Computed values

When the reaction Si-C + HCl → Si-Cl + H-C of one molecule with one Si-C bond in amorphous SiOCN containing 11 atomic percent hydrogen (modeled as Si₄₀O₄₀N₁₈C₁₀H₁₄) (at one 1.98 Å bond picked for a low product, with the attacked Si bonded to 2 O, 1 N and 1 C, and the leaving C to 2 H and 2 Si at angles of 97°, 109° and 140° to the bond, with the molecule beside it, before it reacts) is calculated with r2SCAN+rVV10 (remark: the glass is a bond-switching model), the distance from the attacked Si to the leaving C is 1.97 Å, the distance from the attacked Si to the molecule's Cl is 4.01 Å, the distance from the molecule's Cl to the transferred H is 1.30 Å and the distance from the leaving C to the transferred H is 4.40 Å.
We ran r2SCAN+rVV10 on the reaction Si-CH3 + H2S → Si-SH + CH4 of one molecule with one Si-CH3 bond in Si₂₂C₂₂O₃₃H₆₆ supercell representing low-k OSG (SiCOH) with one terminal methyl per Si (at one 1.85 Å bond picked for a low product, with the attacked Si bonded to 2 O and 2 C, and the leaving C to 3 H and 1 Si at angles of 111°, 111° and 112° to the bond, with the molecule beside it, before it reacts) (remark: the glass is a bond-switching model) and found that its distance from the attacked Si to the leaving C is 1.85 Å, its distance from the attacked Si to the molecule's S is 4.94 Å, its distance from the molecule's S to the transferred H is 1.34 Å and its distance from the leaving C to the transferred H is 5.01 Å.
When the reaction Si-C + H2S → Si-SH + H-C of one molecule with one Si-C bond in hydrogen-free a-SiOC containing 9 at.% carbon (Si₄₂C₁₀O₆₄ cell) (at one 2.05 Å bond picked for a low transition state, with the attacked Si bonded to 2 O and 2 C, and the leaving C to 4 Si at angles of 100°, 101° and 113° to the bond, in the product) is calculated with r2SCAN+rVV10 (remark: the glass is a bond-switching model), the distance from the attacked Si to the leaving C is 3.30 Å, the distance from the attacked Si to the molecule's S is 2.17 Å, the distance from the molecule's S to the transferred H is 2.62 Å and the distance from the leaving C to the transferred H is 1.11 Å.
When the reaction Si-C + HCl → Si-Cl + H-C of one molecule with one Si-C bond in hydrogenated amorphous silicon carbonitride (a-SiCN:H, 21 at.% H, Si₄₆N₃₂C₂₆H₂₈ cell) (at one 1.96 Å bond picked for a low transition state and as typical, with the attacked Si bonded to 2 N and 2 C, and the leaving C to 1 H and 3 Si at angles of 106°, 114° and 120° to the bond, with the molecule beside it, before it reacts) is calculated with r2SCAN+rVV10 (remark: the glass is a bond-switching model), the distance from the attacked Si to the leaving C is 1.96 Å, the distance from the attacked Si to the molecule's Cl is 4.27 Å, the distance from the molecule's Cl to the transferred H is 1.33 Å and the distance from the leaving C to the transferred H is 3.15 Å.